Computed values

| formula | space group | system | theory | remark | result |
|---|---|---|---|---|---|
| cubic BIn3N4 | P-43m | under an applied pressure of 6 GPa | HSE06 hybrid DFT | - | atomic volume 12.0 Å³/atom |
| monoclinic Se3Ti | P21/m | - | rVV10 | - | lowest optical-branch frequency at the BZ center (negative for an imaginary mode) 39.70 cm^-1 |
| tetragonal HfIrRh2 | P4/mmm | - | DFT (PBEsol) | - | calculated E_g 0.00 eV |
| L21 AlCo2Nb | - | (001) biaxial strain, ε = +1.6% | MACE-MPA-0 (machine-learned potential) | - | E_strained − E_unstrained 3.257 meV/atom; mean in-plane stress (negative in compression) 2.622 GPa |
| rhombohedral Au3In2Sb5 | R3m | - | AM05 | - | mean density of states in a window of roughly ±0.2 eV centred on E_F 0.595 states/eV per atom |
| AgZn3InTe5 | P1 | - | DFT (PBEsol) | - | conduction-band effective mass 0.06 mₑ |
| Co5AlIn2 | I4/mmm | - | WC | doubtful: it includes the strain energy of another functional's geometry | E_f 0.05 eV per atom |
| tetragonal BaHf4O12Sr3 | P4/mmm | - | HSE12s | - | calculated minimum vertical band gap 5.900 eV |
| orthorhombic BaGeSnZn2 | Imm2 | - | vdW-DF-C09 | doubtful: it includes the strain energy of another functional's geometry | E_f -0.37 eV per atom |
| BaCuInSn | R3m | - | AM05 | - | mean density of states in a window of roughly ±0.2 eV centred on E_F 0.487 states/eV per atom; average Fermi velocity 4.172 10⁵ m/s |
| Pb2SnS2Se | P3m1 | - | HSEsol | - | atomic volume 25.9 Å³/atom |
| trigonal PdTe2 | P-3m1 | ε = +2% along [11-20], all other strain components zero | HSE06 hybrid DFT | - | mean density of states in a window of roughly ±0.2 eV centred on E_F 0.381 states/eV per atom; average Fermi velocity 6.909 10⁵ m/s; E_strained − E_unstrained 4.022 meV/atom; uniaxial stress σ (positive in tension) 2.565 GPa |